Simulation summary

Q: What does r2SCAN+rVV10 with HSE06 band edges give for Ibam Na3AgO2(001) on Pm-3m SrTiO3(100)?
A: The valence band discontinuity ΔE_v (positive if higher in Na3AgO2) is 0.242 eV and the conduction band discontinuity ΔE_c (positive if higher in Na3AgO2) is -0.799 eV.

Task: estimate the r2SCAN+rVV10 result for Fd-3m PrMg2(111) on P-3m1 CaMg2Bi2(0001).
Answer: shortest interfacial contact distance 2.92 Å and dipole potential step across the interface 0.253 eV

Task: estimate the r2SCAN+rVV10 with HSE06 band edges result for the 2D heterostructure LaOI/PtO2 (remark: this method failed a lab check: barrier for holes).
Answer: valence band discontinuity ΔE_v (positive if higher in PtO2) -1.20 eV

Task: estimate the r2SCAN+rVV10 result for P21/c La2SiO5(010) on I-4 BAsO4(100).
Answer: interfacial work of separation 0.711 J m⁻², shortest interfacial contact distance 1.42 Å and dipole potential step across the interface -1.15 eV

Task: estimate the r2SCAN+rVV10 result for cubic Co2MnGa (110) covered by cubic ScAl3 (110).
Answer: interfacial work of separation 3.69 J m⁻², shortest interfacial contact distance 2.36 Å and work function of ScAl3 minus that of Co2MnGa -0.684 eV

Task: estimate the r2SCAN+rVV10 result for cubic TiIr3 (100) covered by rock-salt NbN (100).
Answer: interfacial work of separation 3.75 J m⁻², shortest interfacial contact distance 2.21 Å and work function of NbN minus that of TiIr3 -1.86 eV

Task: estimate the r2SCAN+rVV10 result for Cu(111) on Sn-ended CaSnO3(010) (orthorhombic perovskite structure) (remark: this method failed a lab check: a work of adhesion's change between two substrates).
Answer: interfacial work of separation 1.63 J m⁻², W_ad (capped at 2γ_metal) 1.63 J m⁻² and wetting angle 96.8 °

Q: What does DFT (PBEsol) give for orthorhombic ordered Sr0.5Ca0.5Al2 (Imm2)?
A: The total magnetic moment per atom is 0.00 μB per atom.

Task: estimate the DFT (r2SCAN) result for rhombohedral Zr2GeTe (R3m).
Answer: rigidity modulus 59 GPa and E-modulus 148 GPa

Q: What does r2SCAN+rVV10 give for Pmn21 Cu2CdSiSe4(010) on I-42d CuPN2(110)?
A: The interfacial work of separation is 0.782 J m⁻², the shortest interfacial contact distance is 1.94 Å and the dipole potential step across the interface is -0.468 eV.

Task: estimate the r2SCAN+rVV10 result for tetragonal AlInP2 (100) [zincblende (110)] covered by face-centered cubic Au (110).
Answer: shortest interfacial contact distance 2.35 Å and dipole potential step across the interface 0.416 eV

Task: estimate the r2SCAN+rVV10 result for I41/amd BaCu2O2(001) on P-4m2 InGaP2(001) [zincblende (100)].
Answer: interfacial work of separation 1.75 J m⁻², shortest interfacial contact distance 2.19 Å and dipole potential step across the interface -1.93 eV

Task: estimate the HSE06 with r2SCAN's spin-orbit shift result for the 2D heterostructure InOBr/ZrS2.
Answer: calculated band gap E_g of ZrS2 1.98 eV and calculated band gap E_g of InOBr 3.65 eV

Task: estimate the r2SCAN+rVV10 result for R-3m Sr3V2O8(01-12) on Fm-3m SrO(100).
Answer: interfacial work of separation 0.715 J m⁻², shortest interfacial contact distance 2.44 Å and dipole potential step across the interface 0.302 eV

Task: estimate the r2SCAN+rVV10 result for hexagonal WSe2 (0001) covered by rhombohedral MoS2 (0001), lattice match 2.
Answer: interfacial work of separation 0.312 J m⁻², shortest interfacial contact distance 3.43 Å and dipole potential step across the interface 0.253 eV

Task: estimate the DFT (r2SCAN) result for tetragonal Ta-Ga compound Ta2Ga (P4_2/mnm).
Answer: density ρ 14.29 g cm⁻³, E_compound − E_competing phases 32 meV atom⁻¹, cohesive energy per atom 6.53 eV/atom and total density of states (TDOS) at E_F 0.47 per eV per atom

Task: estimate the r2SCAN+rVV10 result for cubic PbTe (100) covered by face-centered cubic Au (100).
Answer: shortest interfacial contact distance 2.81 Å and dipole potential step across the interface 1.09 eV

Task: estimate the r2SCAN+rVV10 result for rutile-type TiO2 (101) with a TiN (001) overlayer (remark: this method failed a lab check: a work of adhesion's change between two substrates).
Answer: interfacial work of separation 1.14 J m⁻², W_ad (capped at 2γ_metal) 1.14 J m⁻² and wetting angle 111 °

Q: What does DFT (r2SCAN) give for tetragonal Sc-Cu-Zn compound ScCu2Zn4 (I4/mmm)?
A: The total magnetic moment per atom is 0.00 μB per atom.

Q: What does r2SCAN+rVV10 with HSE06 band edges give for a rhombohedral NaBiO3 (0001)/trigonal MgI2 (0001) junction?
A: The valence band discontinuity ΔE_v (positive if higher in NaBiO3) is -0.290 eV and the conduction band discontinuity ΔE_c (positive if higher in NaBiO3) is -1.79 eV.

Q: What does r2SCAN with HSE06 band edges give for TaGe2 on BeTe(110) (remark: this method failed a lab check: a barrier's change between two contacts on one III–V crystal; this method failed a lab check: a barrier's change between two nitrides or other such compounds on Si or Ge)?
A: The E_c − E_F at the interface is 1.96 eV and the E_F − E_v at the interface is 0.453 eV.

Task: estimate the r2SCAN+rVV10 result for cubic YSb (100) covered by body-centered cubic Li (100), lattice match 2.
Answer: interfacial work of separation 1.04 J m⁻², shortest interfacial contact distance 2.67 Å and work function of Li minus that of YSb -1.00 eV

Task: estimate the r2SCAN+rVV10 result for kesterite-type Cu2ZnSnS4 (100) covered by tetragonal BaSrTi2O6 (110) [perovskite (100)].
Answer: shortest interfacial contact distance 3.02 Å

Q: What does DFT (r2SCAN) give for orthorhombic Nb4O5 (niobium oxide) (Cmmm) (partner: Al(001), face: (1 0 0))?
A: The r2SCAN work of adhesion to Al(001) is 1.79 J m⁻².

Q: What does r2SCAN+rVV10 with HSE06 band edges give for an orthorhombic BaI2 (001)/hexagonal WSe2 (0001) junction?
A: The valence band discontinuity ΔE_v (positive if higher in BaI2) is -0.504 eV and the conduction band discontinuity ΔE_c (positive if higher in BaI2) is 1.98 eV.

Q: What does hybrid DFT (HSE06) give for monoclinic La2SiO5?
A: The calculated energy gap is 6.23 eV.
In the lab, La2SiO5 (P21/c) shows an optical gap of 4.94 eV (undoped, indirect Tauc plot, diffuse reflectance).

Task: estimate the a dielectric-dependent hybrid with spin–orbit coupling result for the KSb0.5Ta0.5O3/SrSnO3 interface (substrate: CaZr0.75Ti0.25O3(001)).
Answer: valence band discontinuity ΔE_v (positive if higher in KSb0.5Ta0.5O3) 0.0537 eV, calculated band gap E_g of KSb0.5Ta0.5O3 5.15 eV and calculated band gap E_g of SrSnO3 4.50 eV

Task: estimate the r2SCAN+rVV10 with HSE06 band edges result for antifluorite Ir2P (111) on hexagonal ZnO (0001)A (remark: this method failed a lab check: a barrier's change between two metals on one substrate).
Answer: E_c − E_F at the interface 0.809 eV and E_F − E_v at the interface 1.71 eV

Task: estimate the r2SCAN+rVV10 result for tetragonal Ni2B (101) covered by 3C-Ag (111).
Answer: interfacial work of separation 2.84 J m⁻², shortest interfacial contact distance 2.37 Å and work function of Ag minus that of Ni2B -0.359 eV

Task: estimate the r2SCAN+rVV10 result for P4/nmm SnO(001) on Pm-3m LaAlO3(100).
Answer: interfacial work of separation 0.692 J m⁻², shortest interfacial contact distance 2.12 Å and dipole potential step across the interface 1.36 eV

Task: estimate the r2SCAN+rVV10 result for tetragonal Bi2OS2 (001) covered by face-centered cubic Al (100).
Answer: shortest interfacial contact distance 2.38 Å and dipole potential step across the interface 0.361 eV

Task: estimate the r2SCAN+rVV10 with HSE06 band edges result for hexagonal SrPd5 (10-10) on tetragonal Si3Ge (210) [diamond structure (310)] (remark: this method failed a lab check: a barrier's change between two metals on one substrate).
Answer: E_c − E_F at the interface 0.587 eV and E_F − E_v at the interface 0.238 eV